DFT-PBE run on Pb6S5Se(10-10) slab (P-3m1), 11.1 Å thick finished: mean nearest-neighbour distance = 2.788 Å, slab thickness between the outermost nuclei = 9.650 Å, smallest interatomic separation = 2.674 Å
DFT-PBE run on half-Heusler BiPtLu(110) slab (F-43m), 4.7 Å thick finished: mean nearest-neighbour distance = 2.725 Å, slab thickness between the outermost nuclei = 2.869 Å, smallest interatomic separation = 2.639 Å
DFT-PBE run on NbTiC2(10-10) slab (R-3m), 3.6 Å thick finished: mean nearest-neighbour distance = 2.058 Å, slab thickness between the outermost nuclei = 2.307 Å, smallest interatomic separation = 2.041 Å
DFT-PBEsol run on TiGeSi(010) slab (Fdd2), 10.8 Å thick finished: mean nearest-neighbour distance = 2.575 Å, slab thickness between the outermost nuclei = 8.879 Å, smallest interatomic separation = 2.542 Å
DFT-r2SCAN run on Ni2LaGe2(100) slab (I4/mmm), 8.3 Å thick finished: mean nearest-neighbour distance = 2.453 Å, slab thickness between the outermost nuclei = 6.620 Å, smallest interatomic separation = 2.312 Å
DFT-PBEsol run on Cr2WSi6(001) slab (C222), 19.2 Å thick (remark: doubtful) finished: mean nearest-neighbour distance = 2.440 Å, slab thickness between the outermost nuclei = 17.27 Å, smallest interatomic separation = 2.339 Å
DFT-r2SCAN run on CSi3 (R-3) finished: mean nearest-neighbour distance = 1.856 Å, average distance d_avg from C to the 4 nearest atoms = 1.856 Å
DFT-PBEsol run on copper indium selenide(11-20) slab (R3m), 6.1 Å thick finished: mean nearest-neighbour distance = 2.412 Å, slab thickness between the outermost nuclei = 4.519 Å, smallest interatomic separation = 2.313 Å